Computed values

GeTiO4 [Cmmm, orthorhombic], Sc atom occupying a Ti lattice site (Sc_Ti), 1 in 4; DFT (PBEsol) (remark: doubtful: it includes the strain energy of another functional's geometry); substitution energy 1.21 eV
Ga4AsPSb2 [Pm], Si substituting for P, 1 in 4; r2SCAN+D4 (remark: doubtful: it includes the strain energy of another functional's geometry); substitution energy 1.25 eV
NbW3S8 [P-6m2], Sb substituting for S (site 3 of 4), 1 in 24; DFT-LDA (remark: doubtful: it includes the strain energy of another functional's geometry); substitution energy 3.11 eV
Ga4TeSeS2 [P3m1], Si substituting for Ga (site 4 of 4), 1 in 16; PBE+D3(BJ) (remark: doubtful); substitution energy 1.43 eV
Y2BNBr2, C substituting for N in a sheet, 1 in 4; vdW-DF-cx (remark: doubtful: it includes the strain energy of another functional's geometry); substitution energy 2.26 eV
LuSc2N3 [C2/m, monoclinic], Sn atom occupying a Lu lattice site (Sn_Lu), 1 in 5; DFT (PBE); substitution energy 4.54 eV
rhombohedral Fe2S3O12, Co atom occupying a Fe lattice site (Co_Fe) (site 2 of 2), 1 in 4; DFT (PBEsol); substitution energy 1.55 eV
AgP2 [P21/c], Se substituting for P (5-fold site), 1 in 16; DFT (PBEsol); substitution energy 0.78 eV
cubic gallium phosphide, Ge atom occupying a P lattice site (Ge_P), 1 in 16; PBEsol+D3(BJ) (remark: doubtful: it includes the strain energy of another functional's geometry); substitution energy 1.53 eV
Ti3HfCN3 [P4/mmm, tetragonal], S atom occupying a N lattice site (S_N) (next to 6 Ti), 1 in 12; DFT-LDA (remark: doubtful: it includes the strain energy of another functional's geometry); substitution energy 1.91 eV
B2Al3P4As [R3m, rhombohedral], Si atom occupying a P lattice site (Si_P) (site 2 of 4), 1 in 16; r2SCAN+D3(BJ); substitution energy 0.97 eV
Ga3PAsSb [P3m1], Te substituting for Sb, 1 in 4; PBE+D3(BJ) (remark: doubtful: it includes the strain energy of another functional's geometry); substitution energy 0.01 eV
Mg3Ag13 [P4mm, tetragonal], Cd atom occupying an Ag lattice site (Cd_Ag) (site 8 of 9), 1 in 26; DFT (PBE) (remark: doubtful: it includes the strain energy of another functional's geometry); substitution energy -0.03 eV
ordered Mg0.75Zn0.25O [R-3m, rhombohedral], H atom occupying an O lattice site (H_O) (next to 3 Mg and 3 Zn), 1 in 16; SevenNet-0 (machine-learned potential); substitution energy 4.94 eV
MoCrC2 [P63/mmc, hexagonal], Hf atom occupying a Mo lattice site (Hf_Mo), 1 in 8; r2SCAN meta-GGA (remark: doubtful: it includes the strain energy of another functional's geometry); substitution energy -0.09 eV
Hf3P2 [Pnma, orthorhombic], Nb atom occupying a Hf lattice site (Nb_Hf) (site 1 of 3), 1 in 24; DFT (PBEsol); substitution energy 0.63 eV
ordered AlTe0.25Se0.5S0.25 [P3m1, trigonal], I atom occupying a Se lattice site (I_Se) (site 2 of 2), 1 in 8; r2SCAN+D3(BJ) (remark: doubtful: it includes the strain energy of another functional's geometry); substitution energy 1.38 eV
Hf3TiS5Se3 [P3m1], Bi substituting for Ti, 1 in 4; PBE+D3(BJ); substitution energy 3.44 eV
Y2PdNiBi2 [R3m], Cu substituting for Ni, 1 in 4; MACE-MPA-0+D3(BJ) (machine-learned potential); substitution energy 0.51 eV
InGa2N3 [P63mc, hexagonal], Al atom occupying a Ga lattice site (Al_Ga) (site 2 of 2), 1 in 12; optB88-vdW (remark: doubtful: it includes the strain energy of another functional's geometry); substitution energy -2.10 eV
NbMoS2Se2 [P3m1, trigonal], I atom occupying a S lattice site (I_S) (next to 3 Mo), under -0.8% of biaxial strain in the (0001) plane, 1 in 8; PBE+D3(BJ); substitution energy 0.88 eV
Hf2Ta2NbC5 [C2/m, monoclinic], S atom occupying a C lattice site (S_C) (next to 1 Hf, 2 Nb and 3 Ta), 1 in 15; rev-vdW-DF2 (remark: doubtful: it includes the strain energy of another functional's geometry); substitution energy 0.53 eV
NbAsP [C2/m, monoclinic], Se atom occupying a P lattice site (Se_P), 1 in 12; DFT (PBEsol); substitution energy 0.10 eV
zirconia [P42/nmc, tetragonal], Cu atom occupying a Zr lattice site (Cu_Zr), 1 in 8; RPBE (remark: doubtful: it includes the strain energy of another functional's geometry); substitution energy 11.25 eV
Si4Ge3C [P-43m, cubic], P atom occupying a Ge lattice site (P_Ge), 1 in 12; DFT (PBEsol); substitution energy -0.38 eV
ordered In0.5Ga0.25Al0.25Sb [P-4m2, tetragonal], Si atom occupying a Ga lattice site (Si_Ga), 1 in 4; DFT (PBEsol) (remark: doubtful); substitution energy 1.10 eV
SrCuP [P63/mmc, hexagonal], S atom occupying a P lattice site (S_P), 1 in 8; DFT-LDA (remark: doubtful: it includes the strain energy of another functional's geometry); substitution energy -0.52 eV
ordered Zr0.5Ti0.5N [R-3m, rhombohedral], Nb atom occupying a Zr lattice site (Nb_Zr), 1 in 7; DFT (PBE) (remark: doubtful: it includes the strain energy of another functional's geometry); substitution energy 1.30 eV
ordered Sc0.5Al0.5N [P3m1, trigonal], C atom occupying a N lattice site (C_N) (site 2 of 6), 1 in 18; DFT-LDA (remark: doubtful: it includes the strain energy of another functional's geometry); substitution energy 5.69 eV
TiVSiGe [Pmm2, orthorhombic], Ag atom occupying a Ti lattice site (Ag_Ti) (next to 4 Ge, 2 Si and 6 Ti), 1 in 8; PET-OMat-S (machine-learned potential); substitution energy 1.87 eV
ordered SnGe0.5Si1.5N4 [Pm, monoclinic], Bi atom occupying a Si lattice site (Bi_Si) (site 3 of 3), 1 in 6; PBE+D3 (remark: doubtful: it includes the strain energy of another functional's geometry); substitution energy 6.35 eV
B6P5As [Cm, monoclinic], S atom occupying a P lattice site (S_P) (site 4 of 5), 1 in 15; TPSS (remark: doubtful: it includes the strain energy of another functional's geometry); substitution energy 1.77 eV